Within r²SCAN, orthorhombic Ba2Pt9Al16 (Immm) is found to have a mean Bader effective charge QB of Ba of 1.20 e, a mean Bader effective charge QB of Pt of -3.52 e and a mean Bader effective charge QB of Al of 1.83 e.